First-principles data

HSE06-D3(BJ)//r2SCAN+rVV10 with a CCSD(T) cluster correction gives the reaction BH2* + H* → BH* + H2(g) (elimination from an adsorbed fragment; the group's H leaves with the other site's H, and its B atom bonds to that site) at two bonded surface atoms (Si-BH2 and Si-H) on H-terminated Si(110) (except at the reaction site) (1.25 nm² supercell) (remark: not checked against measurements; an unconfirmed saddle) an E_a of 2.19 eV and an E_a,rev (from adsorbed products) of 0.17 eV.

HSE06-D3(BJ)//r2SCAN+rVV10 predicts that the etch step (*N)2(*NH)Si(NH2) + HF(g) + NH3(g) → (*N)2SiF(NH2)···*NH2 + NH3(g) (HF adding across the Si-N back bond (to *NH), with NH3 as the proton's relay) on β-Si₃N₄ (0001) slab with 6.0 surface NH₂ and 6.0 surface NH per square nanometer (1.50 nm² surface cell) (remark: r2SCAN+rVV10 missed its lab check on barriers; a lower path may exist) has an activation barrier relative to the adsorbed state of 1.56 eV, a ΔE_TS (relative to the separated reactants) of 0.37 eV, a backward barrier from an intermediate of 0.88 eV and an overall activation barrier including product desorption (maximum energy increase from any state to a subsequent one) of 1.61 eV.

RPBE//r2SCAN+rVV10 predicts that the etch step (*Ge)2(*GeH)Si(OH) + HF(g) + H2O(g) → (*Ge)2(*GeH)SiF + H2O(g) + H2O(g) (HF replacing OH, with H2O as the proton's relay) on (100) surface of Si₀.₅Ge₀.₅ whose dimers each carry OH on silicon and H on germanium, on alternate sides of the row (Si site, starting coordination 1 O (1.66 Å) + 3 Ge (2.39, 2.39, 2.46 Å), rupture of the 1.66 Å bond, lateral cell area 1.22 nm²) (remark: r2SCAN+rVV10 missed its lab check on barriers; one random arrangement of the alloy; the saddle covers only part of the step) has an activation barrier relative to the adsorbed reactants of 0.84 eV, a ΔE_TS vs. isolated reactants of 0.25 eV, a reverse barrier height measured from the adsorbed product state of 0.71 eV and an overall E_a (max. rise from any state to a later one, incl. desorption) of 0.84 eV.

r2SCAN+rVV10 predicts that the reaction O-SiMe3* + O3 → O-SiMe2(OOOMe)* (oxidant's insertion; following O-H* + SiMe3(NMe2) → O-SiMe3* + HNMe2; the grafted Si is bonded to one O of the surface) on SiO₂(101) surface (α-cristobalite) bearing 4.9 OH/nm² as single silanols (1.63 nm² surface cell) (remark: not checked against measurements; one determinant describes ozone poorly) has an activation barrier relative to the adsorbed state of 0.98 eV, an energy of the transition state above the separated reactants of 0.61 eV, an E_a,rev of 3.76 eV and an overall energy barrier (largest rise from any state to a later one) of 0.98 eV.